DFT results

PBEsol + non-self-consistent spin-orbit coupling on rescaled r2SCAN geometries run on Os in P63/mmc, free-standing 1.08 nm thick (0001) film, 5 atomic layers, with 7.7 H atoms/nm² adsorbed in an ordered layer on the top face, 300 K, current along [11-20] (remark: not checked against measurements) finished: ballistic electrical conductance per unit width with a rigid -0.2 eV shift of the Fermi level = 15.6 G₀/nm, ballistic electrical conductance per unit width with a rigid -0.1 eV shift of the Fermi level = 16.3 G₀/nm, ballistic electrical conductance per unit width with a rigid +0.1 eV shift of the Fermi level = 17.5 G₀/nm, ballistic electrical conductance per unit width with a rigid +0.2 eV shift of the Fermi level = 17.7 G₀/nm
DFT-r2SCAN run on orthorhombic Mo2C in Pbcn, substitutional Be impurity at the Mo site (Be_Mo), element-rich limits at μ_i = μ_i(pure element) or where a vacancy formation energy reaches zero, other compounds neglected (remark: not checked against measurements) finished: dissolution energy of Be from bulk Be (Mo-rich) = 1.26 eV, dissolution energy of Be from bulk Be (C-rich) = 1.00 eV